First-principles data

When monoclinic ordered MoSe₁.₂₅Te₀.₇₅ in Cm, monoclinic is calculated with optB88-vdW, the mean electron mass is 0.91 electron masses.
When SnZrS2Se2 in P2/m is calculated with PBE+D3(BJ), the volume is 23.7 Å³ per atom.
We ran optB88-vdW on trigonal MoS₂Se₂Ta in P3m1, trigonal and found that its density of states within about 0.4 eV of the Fermi level is 0.353 states/eV per atom.
We ran PBEsol on tetragonal AlLa₂O₆V in P4/mmm, tetragonal and found that its density is 6.738 g/cm³, its mean distance to the nearest neighbour is 2.048 Å, its lattice constant a is 3.811 Å, its lattice constant c is 7.667 Å and its mean distance from the V site to its 6 nearest neighbours is 1.928 Å.